slab model of the monoclinic HfO₂ (1̄01) surface (P21/c, free-standing, 8 cation layers), 5 H₂O adsorbed on each surface per 35 Å² cell by one-shot HSE06 on r²SCAN+rVV10 orbitals and geometries (remark: not checked against measurements; some molecules are loosely bound and turn easily; sensitive to the arrangement of H; the k-mesh can miss a band edge) -> electron affinity measured from the bulk E_C to the mean of the two surface vacuum levels 0.94 eV
isolated slab with 8 metal-atom layers built from bulk ferroelectric Pca21 Hf₀.₅Zr₀.₅O₂ in the (011) orientation, polarization along the c axis, alternating Hf/Zr layers, bare surfaces by one-shot HSE06 on r²SCAN+rVV10 orbitals and geometries (remark: not checked against measurements; it may have no barrier to the lower form; only metastable; the k-mesh can miss a band edge) -> EA (bulk band edge, positive polar face) 0.33 eV, χ (bulk CBM, P⁻ surface) 2.07 eV
8-cation-layer CeO₂(110) slab (fluorite, Fm-3m) in vacuum, 2 HCl adsorbed on each surface per 42 Å² cell by r²SCAN+rVV10 (remark: not checked against measurements; sensitive to the arrangement of H; the k-mesh can miss a band edge) -> electron affinity χ referenced to the bulk CBM on the side with the higher vacuum level 5.63 eV, electron affinity measured from the bulk E_C to the lower of the two surface vacuum levels 5.43 eV
I41/amd TiO₂ (anatase) as a freestanding (101) slab 6 cation layers thick, 2×1 supercell, non-passivated, 1 Be_Ti and 1 V_O in each 39 Å² cell, dopants placed in the outermost cation layer by one-shot HSE06 on r²SCAN+rVV10 orbitals and geometries (remark: not checked against measurements; one-shot gaps come out too wide in this compound; the k-mesh can miss a band edge) -> χ (dopant-side surface) 4.37 eV, surface electron affinity on the side of the slab furthest from the dopant atoms 4.24 eV, calculated electronic band gap (counting any surface states) 4.0 eV